crystal & space group & method & result \\
\hline
Cu7 In3 La2 & No. 10 & r²SCAN & mean Bader basin volume (La) 22.6 Å³; mean Bader basin volume (Cu) 15.6 Å³; mean Bader basin volume (In) 21.9 Å³ \\
La3PtSi2 & Pnma & r²SCAN & mean Bader basin volume (La) 25.2 Å³; mean Bader basin volume (Pt) 26.7 Å³; mean Bader basin volume (Si) 29.5 Å³ \\
Al8 Co2 Fe1 & No. 71 & r²SCAN & mean Bader basin volume (Fe) 20.9 Å³; mean Bader basin volume (Co) 27.1 Å³; mean Bader basin volume (Al) 9.3 Å³ \\
Cl8 K5 Ti1 & No. 65 & r²SCAN+U+rVV10 & mean Bader basin volume (K) 21.4 Å³; mean Bader basin volume (Ti) 9.6 Å³; mean Bader basin volume (Cl) 35.0 Å³ \\
Cu4 Zn4 Zr3 & No. 71 & r²SCAN & mean Bader basin volume (Zr) 14.9 Å³; mean Bader basin volume (Cu) 15.9 Å³; mean Bader basin volume (Zn) 15.3 Å³ \\
Ba1 Ca1 Pt1 Sr2 & No. 123 & r²SCAN & mean Bader basin volume (Ba) 50.4 Å³; mean Bader basin volume (Sr) 30.4 Å³; mean Bader basin volume (Ca) 36.1 Å³; mean Bader basin volume (Pt) 61.0 Å³ \\
Sc2ZrIr2 & P-3m1 & r²SCAN & mean Bader basin volume (Sc) 11.7 Å³; mean Bader basin volume (Zr) 14.3 Å³; mean Bader basin volume (Ir) 30.9 Å³ \\
Mg2(BO3)F & R-3c & r²SCAN & mean Bader basin volume (Mg) 5.2 Å³; mean Bader basin volume (B) 1.7 Å³; mean Bader basin volume (O) 19.9 Å³; mean Bader basin volume (F) 20.9 Å³ \\